DFT results

A Ga-on-As antisite defect adjacent to a C substitutional on As in zinc-blende GaAs (F-43m) (lowest-energy configuration for each charge state) was studied in DD-r2SCAN (remark: the spin is unsure), where its lowest principal value of the elastic dipole (positive if it expands the crystal) (charge 0) equals -12.7 eV, its middle principal value of the elastic dipole (positive if it expands the crystal) (charge 0) equals -10.2 eV and its highest principal value of the elastic dipole (positive if it expands the crystal) (charge 0) equals -2.6 eV.